Computed values

Q: What does binary-encounter-Bethe (BEB) theory on G0W0 levels//ωB97X-D3(BJ) give for gaseous V(SiH3)3 (name: tris(silyl)vanadium) (remark: not checked against measurements)?
A: The peak value of the total electron ionisation cross-section Q_ion is 20.4 Å² and the position of the maximum in the electron ionisation cross-section is 59 eV.

Q: What does binary-encounter-Bethe (BEB) theory on Hartree-Fock orbitals with an ωB97M-V threshold give for gaseous Sb(NH2) (name: amidoantimony) (remark: this method missed its lab check; a ground state's spin is unsure)?
A: The peak value of the total electron ionisation cross-section Q_ion is 7.55 Å².